When SiSe2 (I-42d) (on the lattice of SiS2) is calculated with PBE, the wavenumber of the lowest-lying optical phonon at the Brillouin zone centre (negative if imaginary) is 80.60 cm-1.